tetragonal TlBiF₄ in P4/mmm, No. 123 by DFT-r2SCAN => calculated band gap E_g 4.04 eV
rhombohedral B₆P in R3̄m, No. 166 by r²SCAN+rVV10 => calculated lowest direct bandgap 2.72 eV